{"compound": "hydrogen-passivated Si(100)-2×1 surface with one hydrogen atom on each dimer atom", "system": "etch step H(g) → H (on the site's neighbour Si), with none of the surface's bonds parted, though Si-Si is stretched to 2.9 Å (the first reaction of H• near the C-Si back bond of (*Si)2(*SiH)CH; C in place of the reacting Si atom), cell area 1.18 nm²", "method": "HSE06-D3(BJ)//r²SCAN+rVV10 with a CCSD(T) cluster correction", "remark": "not checked against measurements", "reaction energy (from the separated reactants to the product) [eV]": -0.94}